Calculated properties

WC run on ZrVSi2 [P21/m] finished: DOS within ~0.2 eV of EF = 0.633 states/eV per atom
SevenNet-l3i5 (machine-learned potential) run on GaAlNP [P3m1] (remark: without LO-TO splitting) finished: highest optical phonon frequency at Γ = 640 cm⁻¹
GW (G₀W₀@PBE) run on BiSbS₂I₂ [Pmn2₁] finished: calculated band-gap energy = 2.19 eV
PBE+D3(BJ) run on indium aluminum selenide InAlSe₃ [Cm] (remark: doubtful) finished: hole effective mass (harmonic mean over directions) = 0.573 mₑ
MACE-MPA-0 (machine-learned potential) run on lead cadmium telluride Pb₃CdTe₄ [I4/mmm] finished: energy relative to the Imma ordering = 7.750 meV/atom
revPBE+D3(BJ) run on ordered Ge₀.₅Si₀.₅O₂ [Cmmm], under uniaxial strain of -1.6% in the [100] direction finished: calculated lowest direct bandgap = 3.192 eV
r2SCAN run on ordered In₀.₅Ga₀.₅Te [P4/mmm] finished: DOS within ~0.2 eV of EF = 0.430 states/eV per atom, ⟨vF⟩ = 7.888 10⁵ m/s
PET-OMat-S (machine-learned potential) run on CsSb [P63/mmc] finished: energy per atom referenced to the P212121 structure = 817.7 meV/atom